Computed values

At the r2SCAN meta-GGA level, the (100) face of Mn2Pt5Zn [Pbam] (film thickness 13.6 Å) shows a total magnetic moment per atom of 1.16 μ_B/atom.
At the rev-vdW-DF2 level, the (11-20) face of MgPt2Ga [P6_3/mmc] (film thickness 10.6 Å) shows a work function φ of 4.79 eV.
According to r2SCAN meta-GGA, Mn3Ga [P6_3/mmc] (remark: not the ground state) has a calculated E_gap of 0.00 eV. Experiment gives Mn3Ga (tetragonal DO22, I4/mmm) a band gap of 0 eV (a metal, no gap).
According to DFT-LDA, the (010) face of ZrCuGa [Pnma] (film thickness 8.3 Å) has a N(E) within ~0.2 eV of E_F of 0.901 states/eV per atom.
According to PET-OMat-S (machine-learned potential), Zr2IrGa3 [R-3m] has a V/N of 17.1 A^3/atom.
At the r2SCAN+D3(BJ)-ATM+SOC level, MgCd2Zn4Te7 [R3m] shows a calculated max. energy gap near E_F of 1.071 eV and a calculated E_LUMO − E_HOMO of 1.071 eV.
According to WC, uranium nitride chloride [P4/nmm] (remark: doubtful) has a N(E) within ~0.4 eV of E_F of 1.579 states/eV per atom and an electron spin polarization in an energy window around E_F of 93.89 %.
According to SevenNet-0 (machine-learned potential), Ag2NiGaF8 [Cmmm] has a lowest zone-center optical phonon frequency (negative if imaginary) of 21.54 1/cm.